Q: What does MACE-MPA-0 (machine-learned potential) give for monoclinic copper ruthenium oxide Cu₂Ru₃O₈ in C2/m, #12 (remark: doubtful: it relaxed to a cell whose proportions differ from the given one's by over 8%)?
A: The E_f is -0.9 eV/atom.

Q: What does DD-RSH-CAM give for neutral Al on the Sb site (AlSb) (site 3 of 3) in tetragonal indium aluminum antimonide InAl₄Sb₅ in I4̄m2, #119 (30-site supercell) (remark: doubtful: the moment doesn't fit the electron count, so bands are partly filled on this k-mesh)?
A: The calculated width of the largest electronic gap close to E_F is 0.907 eV, the calculated occupied-unoccupied gap is 0.000 eV, the M_tot per cell is 1.75 μB and the maximum site-projected spin moment is 0.281 μB.

Q: What does vdW-DF-C09 give for monoclinic yttrium iridium boride Y₃Ir₇B₂ in C2/m, #12?
A: The N(E) within ~0.4 eV of E_F is 0.742 states/eV per atom.

Task: estimate the r²SCAN result for the (100) surface plane of orthorhombic intermetallic V₅Cr in Cmmm, #65 (10.4 Å slab).
Answer: mean NN distance 2.443 angstrom, film thickness (nucleus to nucleus) 7.990 angstrom and smallest interatomic separation 2.342 angstrom

Task: estimate the BEEF-vdW result for monoclinic Se7 Ta2 Te1 W2 in Pm, #6.
Answer: N(E) within ~0.4 eV of E_F 0.476 states/eV per atom

Q: What does PBEsol give for a (100) surface slab of intermetallic Ta₆Ru₅Rh (approximately 12 Å in thickness, {110}-oriented with respect to the parent tetragonal axes)?
A: The N(E) within ~0.2 eV of E_F is 0.911 states/eV per atom.

Task: estimate the MS1 result for Nb substituting for U in K2UO4 in Cmmm (25% Nb).
Answer: M_tot per cell 1.001 μB and maximum site-projected spin moment 0.194 μB

Q: What does LDA give for trigonal Ge1 Si1 V1 in P3₂12, #153?
A: The N(E) within ~0.4 eV of E_F is 0.494 states/eV per atom.

Task: estimate the HISS result for neutral Pt on the La site (PtLa) (site 6 of 7) in monoclinic intermetallic La₇RuPt₄ in Cm, #8 (36-site supercell).
Answer: N(E) within ~0.4 eV of E_F 0.541 states/eV per atom

Q: What does PBEsol give for Ti-site Zr (ZrTi) in tetragonal intermetallic MgTi₂Nb in P4/mmm, #123 (1 out of 16)?
A: The N(E) within ~0.4 eV of E_F is 1.255 states/eV per atom.

Q: What does HSE06 give for Ag-site Pb (PbAg) (next to 8 Ag, 3 Mg and 1 Y) in monoclinic intermetallic MgYAg₆ in C2/m, #12 (4.17% Pb-doped)?
A: The N(E) within ~0.4 eV of E_F is 0.313 states/eV per atom.

Q: What does r2SCAN+SOC give for the (0001) surface plane of rhombohedral intermetallic Ta₃Mo₄ in R3̄m, #166 (19.5 Å slab) (remark: doubtful: it includes the strain energy of another functional's geometry)?
A: The surface energy per unit area is 3.7 J m⁻².